DFT results

1. Pt4Si in P63/mmc, hexagonal: r²SCAN E_f -0.19 eV atom⁻¹
2. Zr2Cr3Bi in P21/m, monoclinic: r²SCAN E_f 0.01 eV atom⁻¹
3. AgNiPS4 in C2: r2SCAN+rVV10 E_f -0.29 eV atom⁻¹
4. α-RbN3 in I4/mcm, no spin: r²SCAN E_f -0.18 eV atom⁻¹; vs lab value: RbN3 (I4/mcm): formation enthalpy = -0.29 kJ/mol, or -0.000751 eV/atom
5. Sn5Ge4 in I-4m2: r²SCAN E_f 0.04 eV atom⁻¹
6. Ti3Ir8Ga in P4/mmm, tetragonal: r²SCAN E_f -0.81 eV atom⁻¹
7. Ba3GaTiN4 in Cmcm: r²SCAN E_f -0.94 eV atom⁻¹
8. spinel TiGe2N4: r²SCAN E_f -0.45 eV atom⁻¹
9. CuRu2OI6 in P2/c, monoclinic: r2SCAN+rVV10 E_f -0.26 eV atom⁻¹
10. Mn3TaN4 in P-43m, cubic: r²SCAN E_f -0.79 eV atom⁻¹
11. YZrMn2C2 in P-4m2, tetragonal: r2SCAN+rVV10 E_f -0.38 eV atom⁻¹
12. C3Sb4 in P-3m1, trigonal: r2SCAN+rVV10 E_f 0.03 eV atom⁻¹
13. CoWO3(CO3) in P21/c: r2SCAN+U+rVV10 E_f -1.78 eV atom⁻¹
14. LuNi4Sn2 in I4/mcm, tetragonal: r²SCAN E_f -0.35 eV atom⁻¹
15. Ba2OsC2 in P63/m, hexagonal: r²SCAN E_f 0.04 eV atom⁻¹
16. ordered W0.5Mo0.5N2 in Pmmn, orthorhombic: r²SCAN E_f -0.39 eV atom⁻¹
17. AgSe2 in Pnnm, orthorhombic, spin polarization neglected: r2SCAN+rVV10 E_f -0.08 eV atom⁻¹
18. double perovskite NaLaMgWO6 in P21, monoclinic: r²SCAN E_f -2.91 eV atom⁻¹
19. LuFe3 in R-3m, rhombohedral: r²SCAN E_f -0.05 eV atom⁻¹
20. Pd2InSb3 in C2221, no spin: r2SCAN+rVV10 E_f -0.26 eV atom⁻¹
21. Cu5InTe4 in Cm, monoclinic: r2SCAN+rVV10 E_f -0.12 eV atom⁻¹
22. Ca3AlAs3 in Pnma: r²SCAN E_f -1.27 eV atom⁻¹
23. Mn2Pt4ZnGa in P4/mmm, tetragonal: r²SCAN E_f -0.70 eV atom⁻¹
24. Sr3Y2Si3 in Pc: r²SCAN E_f -0.59 eV atom⁻¹